Calculated properties

1. Sr3NiAg [P-1], neutral Ni vacancy, 30-atom cell, from the pure elements: vdW-DF2 (remark: doubtful: it includes the strain energy of another functional's geometry) E_form 0.53 eV
2. PtCaO3 [#182]: PBEsol calculated band gap 2.00 eV
3. Mo2W3Ge2Si8 [#12]: LDA DOS near E_F (about ±0.4 eV) 0.147 states/eV per atom
4. AlCoCr2Y2 [#12]: PET-OMat-S (machine-learned potential) elastic Debye temperature θ_D 329.2 K